With r2SCAN, we obtain for the (11-20) surface of Zn (P63/mmc) (15.7 Å slab, with a stepped cut in a cell of 4.52 × 9.84 Å, for the Zn atom 0.16 Å below the outermost atom) (remark: may depend on the slab's thickness) a QTAIM atomic charge of 0.04 e and a nearest-neighbour Zn-Zn distance of 2.552 Å.
Calculations on the (110) surface plane of CuAu (#123) (L10 structure, 17.1 Å slab, with a stepped cut in a cell of 2.84 × 7.18 Å, for the Cu atom 2.42 Å below the outermost atom) with r2SCAN yield a QTAIM atomic charge of 0.36 e and a nearest-neighbour Cu-Cu distance of 2.418 Å.
Calculations on the (210) surface plane of lithium fluoride (LiF) (#225) (16.1 Å slab, cut between atomic planes 0.89 Å apart, with Li and F outermost on both sides, reconstructed in a cell of 3.99 × 8.92 Å, for the Li atom 0.11 Å below the outermost atom) with r2SCAN yield a QTAIM atomic charge of 0.92 e and a shortest Li-F interatomic distance of 1.876 Å.
Calculations on the (111) surface plane of aluminum arsenide (AlAs) (#216) (19.7 Å slab, with a stepped cut in a cell of 8.03 × 8.03 Å at 60°, on one of the slab's two faces, for the As atom 0.95 Å below the outermost atom) with r2SCAN (remark: may depend on the slab's thickness) yield a QTAIM atomic charge of -1.95 e and a shortest As-Al interatomic distance of 2.41 Å.
Calculations on the (100) surface plane of aluminum nitride (AlN) (#216) (19.7 Å slab, with a stepped cut in a cell of 6.18 × 6.18 Å, for the Al atom 1.89 Å below the outermost atom) with r2SCAN (remark: may depend on the slab's thickness) yield a QTAIM atomic charge of 2.30 e and a shortest Al-N interatomic distance of 1.789 Å.
With r2SCAN, we obtain for the (10$\bar{1}$1) surface plane of lithium tantalate (LiTaO$_3$) (#161) (LiNbO3-type structure, 16.9 Å slab, with a stepped cut in a cell of 5.47 × 9.09 Å at 86°, on one of the slab's two faces, for the O atom 0.68 Å below the outermost atom) (remark: may depend on the slab's thickness; the slab may have begun to change phase, so it may depend on the thickness) a QTAIM atomic charge of -1.29 e and a shortest O-Ta interatomic distance of 1.92 Å.
With r2SCAN, we obtain for the (10$\bar{1}$0) surface plane of titanium diboride (TiB$_2$) (#191) (AlB2-type structure, 15.7 Å slab, with a stepped cut in a cell of 3.02 × 6.45 Å, for the B atom 1.56 Å below the outermost atom) (remark: r2SCAN probably overstates the clean faces' magnetism) a QTAIM atomic charge of -0.62 e and a nearest-neighbour B-B distance of 1.716 Å.
With r2SCAN, we obtain for the (10$\bar{1}$0) surface plane of tantalum nitride (TaN) (#189) (ε-phase structure, 18.0 Å slab, with a stepped cut in a cell of 2.91 × 10.40 Å, on one of the slab's two faces, for the outermost N atom) (remark: r2SCAN probably overstates the clean faces' magnetism; may depend on the slab's thickness) a QTAIM atomic charge of -1.46 e and a shortest N-Ta interatomic distance of 1.968 Å.